Computed values

compound  symmetry  system  theory  result
Mo<sub>2</sub>W  P-3m1  under biaxial strain of +3.6% in the (0001) plane  r²SCAN  mean atomic volume 16.5 A^3/atom
ordered Mg<sub>0.75</sub>Cd<sub>0.25</sub>O  Cm  -  HSE06@PBE  computed direct band gap 2.991 eV